compound & symmetry & system & theory & remark & result \\
\hline
stannite Ag2CdGeSe4 & I-42m & - & HSE06 & - & calculated band gap 0.88 eV \\
GeVO(PO$_4$) & #14 & - & r²SCAN+U & - & density 4.16 g/cm³; energy above competing phases 87 meV/atom \\
Lu$_5$Ge$_4$ & #64 & - & r²SCAN & - & phonon-limited resistivity at 300 K along the best direction 46.19 μΩ cm \\
Er$_5$CuS$_4$ & #87 & - & HSE06 & 4f levels left out & calculated band gap 0.00 eV \\
Cu$_3$Ge & #221 & - & r²SCAN & - & volume 12.4 Å³/atom \\
(111) YbIn$_3$ surface & #221 & - & r²SCAN & - & work function 3.84 eV \\
Cs6PbSe4 & P63mc & - & r²SCAN+rVV10 & - & static dielectric constant 8.8 \\
TbTaO4 & C2/c & - & r²SCAN & - & volume 12.4 Å³/atom \\
Hg$_2$SeS & #156 & - & r²SCAN+rVV10 & - & density 7.79 g/cm³; energy above competing phases 43 meV/atom; cohesive energy 2.02 eV/atom; states at Fermi level 0.01 per eV per atom \\
YAu$_2$Si$_2$ & #139 & - & anisotropic Eliashberg theory in PBEsol & - & superconducting temperature by anisotropic Eliashberg theory 0.0 K \\
MnSc$_2$O$_4$ & #227 & - & r²SCAN+U & - & formation energy -3.38 eV/atom \\
ZnMn$_2$Te$_4$ & #227 & double counting: following, bands: r2scan, kelvin: 600, wavelength: 5000 & r²SCAN+DMFT at 600 K with no U on the anions & - & paramagnet's gap in DMFT's optics 0.0 eV; reflectance at 5000 nm by DMFT 78 %; absorption coefficient at 5000 nm by DMFT 19.2 per μm; weight of the conductivity under 0.5 eV by DMFT, as a share of the bands' 83 %; solar absorptance of a metal's flat surface by DMFT 65.9 %; daylight transmittance of a metal's 10 nm film by DMFT 52 % \\
Zr8C3O2 & R-3m & (0001) surface & r²SCAN & - & work function 4.33 eV \\
Pd3Se8 & R-3 & - & anisotropic Eliashberg theory in r²SCAN & - & superconducting temperature by anisotropic Eliashberg theory in r2SCAN, with any correction for spin-orbit coupling 2.0 K \\
ZrTiCo & #74 & - & r²SCAN & - & volume 16.1 Å³/atom \\
Ag$_2$TeO$_3$ & #14 & gap: own, wavelength: 365, pitch: 164, height: 292 & Meep, on r²SCAN & - & efficiency of a flat lens's zone at 365 nm 13.5 % \\
Gd2ZnTiO6 & P21/c & - & r²SCAN & - & volume 11.6 Å³/atom \\
Li5Bi2Fe3O10 & P1 & - & r²SCAN+U & - & magnetic moment 0.00 μB/atom \\
L12 ThIn$_3$ & - & - & r²SCAN & - & formation energy -0.46 eV/atom \\
(01$\bar{1}$) MgS$_2$O$_7$ surface & #2 & - & r²SCAN & - & ionization potential 8.78 eV \\
orthorhombic Ti₂ZnB₂ & Cmmm & - & r²SCAN & - & shear modulus 153 GPa; Young's modulus 356 GPa \\
(100) SrPtSi surface & #198 & - & r²SCAN & - & surface energy 1.26 J/m2 \\
Pt$_4$SeS$_3$ & #115 & - & r²SCAN & - & volume 19.4 Å³/atom \\
seligmannite (PbCuAsS$_3$) & - & - & at 0 K, r²SCAN+rVV10 & - & largest clamped Pockels coefficient r 2.51 pm/V; largest clamped n³r 62.1 pm/V; clamped n³r over the permittivity along the field in the best direction 3.63 pm/V \\
In6MoO12 & R-3 & (0001) surface & r²SCAN & - & surface energy 0.72 J/m2 \\
SrCrTeO$_6$ & #149 & - & r²SCAN & - & shear modulus 47 GPa; Young's modulus 123 GPa \\
Ni7ZnAs2 & I4/mmm & - & r²SCAN & - & volume 12.3 Å³/atom \\
RuP$_3$ & #2 & - & HSE06 & - & calculated least direct gap 2.14 eV; density 5.36 g/cm³; energy above competing phases -13 meV/atom \\
CoPd$_2$ & #71 & - & r²SCAN & - & shear modulus 60 GPa; Young's modulus 160 GPa \\
MgGa2Te2Se2 & C2 & - & r²SCAN & - & lattice thermal conductivity along a at 300 K by the Boltzmann equation in r2SCAN 5.06 W/(m K); lattice thermal conductivity along b at 300 K by the Boltzmann equation in r2SCAN 6.07 W/(m K); lattice thermal conductivity along c at 300 K by the Boltzmann equation in r2SCAN 4.67 W/(m K); free path beyond which half of the heat is carried at 300 K by the Boltzmann equation in r2SCAN 78.3 nm; mean lattice thermal conductivity with one isotope of each element at 300 K by the Boltzmann equation in r2SCAN 5.35 W/(m K); share of the heat-carrying phonons' scattering that is by four-phonon collisions at 300 K by the Boltzmann equation in r2SCAN 8.0 % \\
Ti2Sn3O10 & Cmm2 & (010) surface & r²SCAN & - & surface energy 0.94 J/m2 \\
spinel CdFe$_2$O$_4$ & - & - & r²SCAN & - & volume 11.8 Å³/atom \\